Calculated properties

- KBrF2 in P63/mmc: DFT-PBEsol mean electronic dielectric constant ε_∞ 2.218, isotropically averaged refractive index n(λ → ∞) 1.489, refractive index difference n_e − n_o 0.216
- K2AcYSe4 in P2/m: HSE06+BSE refractive index at 589 nm including excitonic effects 2.582
- CdZn2Se3 in P3m1, at 3 GPa: QSGW calculated band gap E_g 2.59 eV
- Nb2ScLuO8 in Cm: DFT-HSE06 lowest ω_opt(Γ) (< 0 if imaginary) 66.44 cm⁻¹
- ordered Al0.5Ga1.5Se3 in P1: DFT-PBEsol electron effective mass 0.15 m_0
- ordered Mg0.5Zn0.5Pd in P4/mmm: OFR2 atomic volume 14.6 Å^3/atom
- AuScBa2O6 in Fm-3m, on the lattice of Ba2YAuO6: DFT-HSE06 calculated minimum direct band gap 2.579 eV
- MgCdHgS3 in Cm: DFT-PBEsol (remark: doubtful) static ε_r 11.1